First-principles data

[r²SCAN+U+rVV10] YAgMnCl6 (P-31c): energy above hull = 15 meV/atom, density = 3.47 g/cm³
[r²SCAN] AcWO4F (C2/m): energy above hull = 49 meV/atom, cohesive energy = 6.55 eV/atom, density = 5.78 g/cm³, formation energy with spin-orbit coupling = -3.152 eV/atom
[r²SCAN] Tm2OS2 (P21/c): field gradient Vzz (O) = -1.08 ×10²¹ V/m², field gradient's asymmetry (O) = 0.42, quadrupole coupling size (O) = 0.670 MHz, highest NQR line (O) = 0.195 MHz
[r²SCAN] Ir2CoGa (Fm-3m): states at Fermi level with spin-orbit coupling = 0.92 per eV per atom
[r²SCAN] Zn3Ga2Al3 (Immm): states at the Fermi level = 0.31 per eV per atom
[r²SCAN] ScCr4Al8 (I4/mmm): elastic constant (C11) = 234 GPa, elastic constant (C12) = 29.7 GPa, elastic constant (C13) = 43.6 GPa, elastic constant (C33) = 183 GPa, elastic constant (C44) = 85.1 GPa, elastic constant (C66) = 75.2 GPa
[r²SCAN] Pd2Pt3Ag (P-3m1): mean Bader basin volume (Pd) = 14.2 Å³, mean Bader basin volume (Pt) = 16.5 Å³, mean Bader basin volume (Ag) = 14.6 Å³
[r²SCAN] MnFeGa (I4mm): log moment slope with log volume = 0.81, hydrostatic bulk modulus = 106 GPa